| crystal | system | method | remark | E_TS − E_IS, with the adsorbed state as initial state (IS) [eV] | apparent activation energy relative to the separated reactants [eV] |
|---|---|---|---|---|---|
| a-HfO₂ with 6.7 OH groups per nm² after chemisorption of Ru(PhEt)(Et-chd) at a surface O-H site to form O-Ru(PhEt)(Et-chd·H)* | reaction Ru(PhEt)(Et-chd·H)* + H2 → Ru(Et-chd·H)(H2)* + PhEt (with further changes of bonds), A = 1.19 nm² per cell | ωB97M-V//r2SCAN+rVV10 | not checked against measurements; a lower path may exist; one patch of a glass that a learned potential made; the precursor's own reaction is doubtful; the saddle covers only part of the step | 1.41 | 1.25 |